Calculated properties

With r2SCAN+rVV10, we obtain for Ag3Bi4O12 (Im-3) a magnetization M of 0.00 Bohr magnetons per atom.